We ran MACE-MPA-0 (machine-learned potential) on Ga2In2YSb5 [Immm, orthorhombic] and found that its lowest optical phonon at the zone centre (negative if imaginary) is -49.41 cm⁻¹. When Sr2WTiO6 [C2/m] is calculated with DFT (PBEsol), the lowest optical phonon at the zone centre (negative if imaginary) is 22.75 cm⁻¹. We ran PET-MAD-S 1.6 (machine-learned potential) on Ta2SrP2O11 [Cm, monoclinic] and found that its lowest optical phonon at the zone centre (negative if imaginary) is -85.23 cm⁻¹. We ran EAM (force field) on Ni5Fe3 [P4/mmm, tetragonal] and found that its lowest optical phonon at the zone centre (negative if imaginary) is 81.75 cm⁻¹. We ran DFT (PBEsol) on PtGeO [Pca21, orthorhombic] and found that its lowest optical phonon at the zone centre (negative if imaginary) is 100.3 cm⁻¹, its mean electronic relative permittivity is 13.18 and its long-wavelength refractive index (mean over directions) is 3.630. We ran r2SCAN meta-GGA on PdGdGe [P-62m, hexagonal] and found that its lowest optical phonon at the zone centre (negative if imaginary) is 82.09 cm⁻¹. When Ru2BaSbP [I4mm, tetragonal] is calculated with PET-OMAD-S (machine-learned potential), the lowest optical phonon at the zone centre (negative if imaginary) is 83.93 cm⁻¹. We ran SevenNet-l3i5 (machine-learned potential) on Sc5P4Se [Immm, orthorhombic] and found that its lowest optical phonon at the zone centre (negative if imaginary) is 91.07 cm⁻¹. When Re4Ti3Si [Pmmm, orthorhombic] is calculated with PET-OMat-S (machine-learned potential), the lowest optical phonon at the zone centre (negative if imaginary) is 79.14 cm⁻¹. When Ag2Si3 [P63/mmc, hexagonal] is calculated with DFT (PBEsol), the lowest optical phonon at the zone centre (negative if imaginary) is 22.05 cm⁻¹. When C5H12Cl2N4OZn [P-1, triclinic] (P = 6 GPa) is calculated with r²SCAN+D3(BJ), the lowest optical phonon at the zone centre (negative if imaginary) is 44.17 cm⁻¹. When Pt9Mn2Mg [P4/mmm, tetragonal] is calculated with SevenNet-l3i5 (machine-learned potential), the lowest optical phonon at the zone centre (negative if imaginary) is 61.10 cm⁻¹. We ran DFT (PBEsol) on GaVMoC [P-3m1, trigonal] and found that its lowest optical phonon at the zone centre (negative if imaginary) is 92.50 cm⁻¹. When NbTaC2 [P-6m2, hexagonal] (P = 10 GPa) is calculated with PET-OMAD-S (machine-learned potential), the lowest optical phonon at the zone centre (negative if imaginary) is 158.5 cm⁻¹. We ran PET-OMat-S (machine-learned potential) on CdZnTe2 [R3m] (-2% biaxial strain in the (0001) plane) and found that its lowest optical phonon at the zone centre (negative if imaginary) is 33.97 cm⁻¹. When C9H8INO2S [P-1] (at 3 GPa) is calculated with rVV10, the lowest optical phonon at the zone centre (negative if imaginary) is 51.51 cm⁻¹.